{"compound": "TlBS₃", "space_group": "P2₁/c", "method": "TASK", "theoretical widest gap near the Fermi level [eV]": 2.522, "theoretical gap between filled and empty levels [eV]": 2.522}
{"compound": "InGa4N5", "space_group": "I-4", "system": "neutral N vacancy (next to 3 Ga and 1 In), 30-atom cell, from the pure elements", "method": "PET-OMat-S (machine-learned potential)", "formation energy [eV]": 2.15}
{"compound": "Ti₂HgSn", "space_group": "Pmmm", "system": "bismuth-on-tin substitution, dopant: Bi, 25%", "method": "PBE", "density of states within about 0.4 eV of the Fermi level [states/eV per atom]": 0.806}
{"compound": "Au₂S₃I", "space_group": "R3̄m", "system": "neutral iodine-site vacancy, 24-atom simulation cell", "method": "PBEsol", "density of states within about 0.4 eV of the Fermi level [states/eV per atom]": 0.520}
{"compound": "BaAu2", "space_group": "P6/mmm", "system": "(11-20) surface, 9.6 Å film", "method": "PET-OMat-S (machine-learned potential)", "surface energy [J/m²]": 0.53}
{"compound": "PbSn₄SeTe₄", "space_group": "Fmm2", "system": "bismuth-on-tellurium substitution (site 2 of 4), site fraction 1/12", "method": "r2SCAN+rVV10", "remark": "doubtful: it includes the strain energy of another functional's geometry", "substitution energy [eV]": 1.36}
{"compound": "RuFe2Ni", "space_group": "P4/mmm", "system": "(110) surface, 6.3 Å film", "method": "PBE", "surface energy [J/m²]": 2.09}
{"compound": "GaAlNAs", "space_group": "R3m", "system": "neutral gallium-site vacancy, pure-element reservoirs, 28-atom supercell", "method": "PBEsol", "formation energy [eV]": 1.11}
{"compound": "Zn5Se3Te2", "space_group": "Imm2", "method": "PET-MAD-S 1.6 (machine-learned potential)", "remark": "without LO-TO splitting", "highest zone-center phonon frequency [cm⁻¹]": 226}
{"compound": "AlInN₂", "space_group": "P4̄m2", "method": "PBE", "bulk modulus [GPa]": 155}
{"compound": "(010)-oriented CdZn₂O₃ surface", "space_group": "Imm2", "system": "thickness t = 5.0 Å", "method": "PBEsol", "electron affinity [eV]": 4.91}
{"compound": "Ba₂SrTi₃O₉", "space_group": "Pmm2", "system": "neutral barium-site vacancy, 30-atom simulation cell", "method": "r²SCAN", "largest spin moment on one atom [μB]": 0.252}